At the DD-PBE0 on HSE06 geometries level, molybdenum in an interstitial position in α-alumina (charge +1, spin 1/2, about Ci symmetry, nucleus: Mo with 6 O at 2.12 to 2.14 Å and 2 Al at 2.26 Å, part of the defect and with the most spin) (remark: not checked against measurements) shows a quadrupole coupling constant e²qQ/h of ⁹⁵Mo of -7.08 MHz.